DFT results

PBEsol ΔSCF on r2SCAN+rVV10 geometries gives an N atom (in a molecule with no bond to the surface; bonded to 2 H and C; accepting an H bond from O, donating an H bond to O) of intact adsorbed BuNH2 on silanol-terminated SiO2 (α-cristobalite, (101) face) with 4.9 single ≡Si–OH sites per nm² (areal coverage of 0.61 per square nanometer) (remark: its lab check passed, but had no case like this) a N 1s binding energy (referenced to the vacuum level of the adsorbate-free surface, calibrated to one measured line) of 405.35 eV.

r2SCAN ΔSCF on r2SCAN+rVV10 geometries predicts that an N atom (bonded to 2 C and Hf) of intact adsorbed HfCp(NMe2)3 on OH-terminated amorphous HfO2 (6.7 OH nm⁻²) (areal coverage of 0.84 per square nanometer) (remark: its lab check passed, but had no case like this; one small patch, and a learned potential made the glass; at best metastable, as a reacted form is lower; a bond of the surface opens) has a N 1s binding energy (referenced to the vacuum level of the adsorbate-free surface, calibrated to one measured line) of 402.19 eV.

RPBE ΔSCF on r2SCAN+rVV10 geometries gives an N atom (bonded to 2 C and Si, and to Ti of the surface; one of 2 alike) of intact adsorbed SiMe2(NMe2)2 on bare TiN(100) (coverage 0.86 per nm²) (remark: its lab check passed, but had no case like this; the hole is probably overscreened in this small cell) a binding energy of the N 1s photoemission line (zero at the Fermi level, calibrated using one measured line) of 400.71 eV and an EB(N 1s) − EB(substrate N 1s) of 3.49 eV.

r2SCAN ΔSCF on r2SCAN+rVV10 geometries gives a surface N atom (bonded to H and 2 Si; 0.3 Å below the adsorbate-free surface's top heavy atom) beside reacted CH4 (split into CH3 (on Si) and H (on N)) on adsorbate-free β-Si3N4(0001) (areal coverage of 0.67 per square nanometer) (remark: its lab check passed, but had no case like this; the surface is metastable, as it has a lower form; other products may be lower) a N 1s binding energy (referenced to the vacuum level of the adsorbate-free surface, calibrated to one measured line) of 404.31 eV, an EB(N 1s) − EB(substrate N 1s) of 1.67 eV, a N 1s CLS in the initial-state approximation, relative to the substrate peak of 1.36 eV and a N 1s XPS shift due to final-state effects, measured from the substrate's own peak of 0.31 eV.